Calculated properties

harmonic transition-state theory on RPBE//rev-vdW-DF2 gives the elementary step CH₃N(C)CH₂* + O* → CH₃N(C)CH* + OH* on Ru(0001) a log10 of the forward rate constant in s⁻¹ (200 °C, per site at unit coverages) of -2.2, a log10 of the forward rate constant in s⁻¹ (300 °C, per site at unit coverages) of 0.5, a log10 of the forward rate constant in s⁻¹ (400 °C, per site at unit coverages) of 2.5 and a log10 of the backward rate constant in s⁻¹ (300 °C, per site at unit coverages) of 5.8. harmonic transition-state theory on RPBE//rev-vdW-DF2 gives the reaction Hhfac* → hfac* + H* on Cu(111) (Hhfac: hexafluoroacetylacetone (enol), hfac: hexafluoroacetylacetonate) (remark: the reactant is unbound in this method, so this means little) a log10 of the forward rate constant in s⁻¹ (200 °C) of 3.7, a log10 of the forward rate constant in s⁻¹ (300 °C) of 5.4 and a log10 of the forward rate constant in s⁻¹ (400 °C) of 6.6. harmonic transition-state theory on rev-vdW-DF2 gives the reaction Ti(CH3CH(CH3)O)3(NH)* → Ti(CH3CH(CH3)O)3N* + H* on N/Ti-terminated TiN(100) (remark: this method missed its lab check on barriers) a log10 of the forward rate constant in s⁻¹ (200 °C) of -1.7, a log10 of the forward rate constant in s⁻¹ (300 °C) of 0.8, a log10 of the forward rate constant in s⁻¹ (400 °C) of 2.6 and a log10 of the backward rate constant in s⁻¹ (300 °C, per site at unit coverages) of 8.4. harmonic transition-state theory on RPBE//rev-vdW-DF2 gives the elementary step MoO₂(CH₃)F* + H* → MoO₂F* + CH₄* on Mo(110) (remark: the saddle is only one stage's, and another may be higher; DFT didn't follow the whole path) a log10 of the forward rate constant in s⁻¹ (200 °C, per site at unit coverages) of 7.7, a log10 of the forward rate constant in s⁻¹ (300 °C, per site at unit coverages) of 8.8, a log10 of the forward rate constant in s⁻¹ (400 °C, per site at unit coverages) of 9.6 and a log10 of the backward rate constant in s⁻¹ (300 °C, per site at unit coverages) of 3.0.